First-principles data

the gas-phase dissociative electron attachment e⁻ + Fe(CO)3(CNMe) → Fe(CO)3 + CNMe⁻ (as loosely held pieces) (CNMe: methyl isocyanide) was studied in r2SCAN-D4//ωB97X-D3(BJ) (remark: not checked against measurements; a ground state's spin is unsure), where its 0 K thermochemical limit for the reaction equals 1.93 eV.

Within r²SCAN, Cl on O's site in amorphous In-Ga oxide (In:Ga = 1:1) (at an O site originally bonded to Ga at 1.84 Å, Ga at 1.86 Å, In at 2.08 Å, Fermi level at the conduction band minimum, against ½Cl2 and ½O2) (remark: a learned potential made the glass; not checked against measurements; one site in one model; includes a lasting rearrangement of the glass) is found to have a formation energy at charge +1 of 1.78 eV.